DFT results

4H-silver(112̄0) surface, 4.3 Å film | r2SCAN | mean nearest-neighbour distance: 2.812 Å | distance between the top and bottom atomic planes of the slab: 2.794 Å | minimum nearest-neighbour distance: 2.768 Å
ScYAsTe(112̄0) surface (R3m), 10.0 Å film | r2SCAN | mean nearest-neighbour distance: 2.727 Å | distance between the top and bottom atomic planes of the slab: 8.562 Å | minimum nearest-neighbour distance: 2.552 Å
CrB-type GaLa(100) surface, 4.5 Å film | r2SCAN | mean nearest-neighbour distance: 2.768 Å | distance between the top and bottom atomic planes of the slab: 2.691 Å | minimum nearest-neighbour distance: 2.542 Å
Pt₈Sb(100) surface (I4/mmm), 8.4 Å film | r2SCAN | mean nearest-neighbour distance: 2.665 Å | distance between the top and bottom atomic planes of the slab: 6.821 Å | minimum nearest-neighbour distance: 2.634 Å
antimony trisulfide (Sb₂S₃) (P2₁/m), 2D sheet, 2 layers | r2SCAN+D3(BJ) | mean nearest-neighbour distance: 2.516 Å | thickness t measured between outermost atomic centres: 8.553 Å | mean interlayer distance: 5.529 Å
Fe2CuAl3 (P4/mmm), (110) surface, 4.1 Å film | PBEsol | mean nearest-neighbour distance: 2.476 Å | distance between the top and bottom atomic planes of the slab: 2.880 Å | minimum nearest-neighbour distance: 2.465 Å
Hf2Pt2GaBi, (110) film, about 9 Å thick, with P for the outermost Bi | PBEsol | mean nearest-neighbour distance: 2.588 Å | thickness t measured between outermost atomic centres: 6.590 Å | distance from a substituent to the closest unsubstituted atom of the slab: 2.597 Å
ordered Sr₀.₅Ca₀.₅Ag, (110) slab, about 11 Å thick, with Mg for the outermost Ca | PBEsol | mean nearest-neighbour distance: 2.940 Å | thickness t measured between outermost atomic centres: 8.282 Å | distance from a substituent to the closest unsubstituted atom of the slab: 2.760 Å
NiFe₂Mn(112̄0) surface (R3̄m), 4.9 Å film | PBEsol (remark: doubtful) | mean nearest-neighbour distance: 2.375 Å | distance between the top and bottom atomic planes of the slab: 3.658 Å | minimum nearest-neighbour distance: 2.363 Å
VCaGe₃(101̄0) surface (P6₃/mmc), 15.9 Å film | r2SCAN | mean nearest-neighbour distance: 2.630 Å | distance between the top and bottom atomic planes of the slab: 14.92 Å | minimum nearest-neighbour distance: 2.514 Å
strontium tungstate (SrWO₄) (P2/c), (010) face, 11.6 Å film | PBEsol | mean nearest-neighbour distance: 1.897 Å | distance between the top and bottom atomic planes of the slab: 10.58 Å | minimum nearest-neighbour distance: 1.769 Å
Cu₃Au(100) surface (I4/mmm), 7.4 Å film | r2SCAN | mean nearest-neighbour distance: 2.578 Å | distance between the top and bottom atomic planes of the slab: 5.716 Å | minimum nearest-neighbour distance: 2.558 Å
CuPt₅(110) surface (C2/m), 8.0 Å film | r2SCAN | mean nearest-neighbour distance: 2.631 Å | distance between the top and bottom atomic planes of the slab: 6.861 Å | minimum nearest-neighbour distance: 2.601 Å
MoZrGe(100) surface (Pnma), 7.0 Å film | r2SCAN | mean nearest-neighbour distance: 2.599 Å | distance between the top and bottom atomic planes of the slab: 5.755 Å | minimum nearest-neighbour distance: 2.470 Å
ordered MoSe₀.₅Te₁.₅ (P2/m), 2D sheet, 2 layers | r2SCAN+rVV10 | mean nearest-neighbour distance: 2.626 Å | thickness t measured between outermost atomic centres: 10.82 Å | mean interlayer distance: 7.111 Å
InAl4N5 (I-4), (100) surface, 10.6 Å film | HSE06 | mean nearest-neighbour distance: 1.881 Å | distance between the top and bottom atomic planes of the slab: 10.08 Å | minimum nearest-neighbour distance: 1.813 Å
RhSc₅Mg₄(110) surface (P4/mmm), 9.2 Å film | r2SCAN | mean nearest-neighbour distance: 2.969 Å | distance between the top and bottom atomic planes of the slab: 6.995 Å | minimum nearest-neighbour distance: 2.578 Å
RhScAs(101̄0) surface (P6̄2m), 5.7 Å film | r2SCAN | mean nearest-neighbour distance: 2.593 Å | distance between the top and bottom atomic planes of the slab: 4.425 Å | minimum nearest-neighbour distance: 2.485 Å
BiLi(110) surface (P4/mmm), 21.3 Å film | PBEsol | mean nearest-neighbour distance: 3.081 Å | distance between the top and bottom atomic planes of the slab: 18.51 Å | minimum nearest-neighbour distance: 3.017 Å
MoTiSi(101̄0) surface (P6̄2m), 11.9 Å film | r2SCAN | mean nearest-neighbour distance: 2.515 Å | distance between the top and bottom atomic planes of the slab: 10.24 Å | minimum nearest-neighbour distance: 2.424 Å
Ba3Al2Sn2 (Immm), (100) surface, 9.1 Å film | r2SCAN | mean nearest-neighbour distance: 3.056 Å | distance between the top and bottom atomic planes of the slab: 7.369 Å | minimum nearest-neighbour distance: 2.533 Å
scandium monotelluride (ScTe) (P6₃/mmc), (112̄0) face, 10.2 Å film | r2SCAN | mean nearest-neighbour distance: 2.833 Å | distance between the top and bottom atomic planes of the slab: 8.673 Å | minimum nearest-neighbour distance: 2.772 Å
TlSe-type thallium indium ditelluride(101) surface, 8.1 Å film | PBEsol | mean nearest-neighbour distance: 2.879 Å | distance between the top and bottom atomic planes of the slab: 6.350 Å | minimum nearest-neighbour distance: 2.642 Å
K2Mg2Si2O7 (P-31m), (10-10) surface, 4.4 Å film | HSE06 | mean nearest-neighbour distance: 1.834 Å | distance between the top and bottom atomic planes of the slab: 3.434 Å | minimum nearest-neighbour distance: 1.636 Å